DFT results

## perovskite cell of 4 SrTiO$_3$ units with 1 of its strontium atoms replaced by barium, (110) film at +2% biaxial strain, space group Pm, pseudocubic axes a ≤ b, single domain at 0 K and fixed strain
LDA results
remark: the same calculation in r2SCAN+rVV10 missed its lab check; a very soft mode makes the permittivity uncertain normal to the film; for one orientation of the dopants; the cell is polar, so this may be a frozen ferroelectric's response; omits the quantum motion that keeps real SrTiO3 non-polar
lowest principal static permittivity: 53.0
middle principal static permittivity: 178
highest principal static permittivity: 264

## aqueous cleavage of the Si-O bond of Si(OH)F2-OSiH3 (a cluster model of SiO2) by water (helped by acetic acid), 3 further explicit waters, etchant at 1 mol/L, associative path
r2SCAN-D4/SMD//B3LYP-D4 results
remark: this method missed its lab check
Gibbs energy barrier at 25 °C (largest rise from the reactants or any minimum reached first): 34.9 kJ/mol
log10 of the Eyring rate per bond in s⁻¹ (25 °C, 1 mol/L of etchant): 6.7

## t-Hf$_{0.5}$Zr$_{0.5}$O$_2$:Ca (P42/nmc) with 3.12% Ca on the cation sublattice and 1.56% charge-compensating V_O on the O sublattice, clamped to the polar phase's (111) plane at -2% biaxial strain, in its own lowest orientation, one quasi-random Zr16Hf15CaO63 cell
PBEsol results
remark: the same calculation in r2SCAN+rVV10 missed its lab check; the tetragonal cell is distorted, and is tetragonal only on average
mean static permittivity (at fixed strain): 29.2
static permittivity normal to the film (at fixed strain, with its fourfold axis at about 55° to the film's normal): 29.9
lowest principal static permittivity (at fixed strain): 22.9
middle principal static permittivity (at fixed strain): 31.4
highest principal static permittivity (at fixed strain): 33.2

## BaZrO$_3$ perovskite, (001) film at -3% biaxial strain, space group I4/mcm, pseudocubic axes a ≤ b, single domain at 0 K and fixed strain
PBEsol results
remark: not checked against measurements
mean static permittivity: 47.0
static permittivity normal to the film: 79.7
static permittivity along a: 30.6
static permittivity along b: 30.6
static permittivity along c: 79.7

## bixbyite indium sesquioxide (space group Ia$\bar{3}$), substitutional osmium impurity at the indium site ($\mathrm{Os_{In}}$), in its lowest form at each charge
DD-r2SCAN results
remark: not checked against measurements
relaxation volume (charge +1, Fermi level at the valence band top): -4.7 Å³
relaxation volume (charge +1, Fermi level at the conduction band bottom): 1.0 Å³

## bare Cu(111) surface, reaction Ru(EtCp)2 → C14H17Ru* + H* (by C-H scission; Ru(EtCp)2 = bis(ethylcyclopentadienyl)ruthenium) at a full inhibitor layer of butanethiol (bound by BuSH → C4H9S* + ½ H2; 6.1 per nm²), less one molecule per cell,, 1.48 nm² cell
r2SCAN+rVV10 results
remark: an unconfirmed saddle
reacting C-H distance at the transition state: 1.85 Å
reacting H-Cu distance at the transition state: 1.60 Å
reacting C-Cu distance at the transition state: 2.19 Å

## appearance of F⁺ from gaseous GaF$_2$Cl under electron impact (co-products: GaFCl + 2 e⁻)
PBE0-D3(BJ)//ωB97X-D3(BJ) results
remark: not checked against measurements
thermochemical threshold energy at 0 K: 22.41 eV

## gaseous CF3CH=CHF, name: (E)-1,3,3,3-tetrafluoropropene
ωB97X-D3(BJ) results
least positive Hirshfeld charge on one F atom: -0.09 e
most positive Hirshfeld charge on one F atom: -0.06 e
least positive Hirshfeld charge on one CH group: -0.04 e
most positive Hirshfeld charge on one CH group: 0.13 e
Hirshfeld charge on the C atom that bears no H: 0.21 e

## chlorine incorporated in place of oxygen in an amorphous oxide of In, Ga and Zn in the atomic ratio 1:3:2, charge -1, as a chloride ion, with two electrons trapped near it, with Cl bonded to Zn at 2.39 Å, Ga at 2.64 Å
r2SCAN results
remark: a learned potential made the glass; the ion has left its site, so it's more like an interstitial near a neutral vacancy
highest harmonic wavenumber of the defect's atoms, with the host held: 209 cm-1
Bader charge of that Cl: -0.69 e

## methylated a-SiO$_2$ (SiOCH model) with 2.8 Si-CH$_3$ and 1.4 OH per nm², reaction Ru(tmm)(CO)3 → Ru(tmm)(CO)2* + CO (Ru(tmm)(CO)3 = tricarbonyl(trimethylenemethane)ruthenium) at a full inhibitor layer of tris(dimethylamino)(methyl)silane (bound by SiMe(NMe2)3 + H* → SiC5H15N2* + C2H7N; 0.7 per nm²), 1.45 nm² cell, gas at 10 Pa
transition-state theory on r2SCAN+rVV10 results
remark: not checked against measurements; one patch of a glass that a learned potential made; the slab may have a lower form; with estimated vibrations
log10 of the net rate per site in s⁻¹, ignoring competing reactions (150 °C): -18.2
log10 of the net rate per site in s⁻¹, ignoring competing reactions (250 °C): -14.8
log10 of the net rate per site in s⁻¹, ignoring competing reactions (350 °C): -12.5

## tetragonal zinc phosphide
rev-vdW-DF2 results
remark: on a k-mesh that can miss the band edges
computed band gap: 0.3 eV
observed: band gap = 1.5 eV (tetragonal, direct)

## glassy Ga$_2$O$_3$, H atom (of a hydroxyl; nearest O at 0.967 and 2.70 Å; its O has Ga at 1.96 Å (which has 5 O), Ga at 2.12 Å (4 O)) at interstitial H (charge -1; as a hydroxyl; nearest metals Ga at 2.4 Å, Ga at 2.7 Å, Ga at 3.6 Å, Ga at 3.7 Å and Ga at 3.7 Å)
r2SCAN results
remark: such values missed their lab check, which had only other elements; a learned potential made the glass; metals trap two of the electrons, and in HSE06 such forms are almost never as stable as charge +1
quadrupole coupling C_Q of ²H: 0.307 MHz
field-gradient asymmetry η: 0.03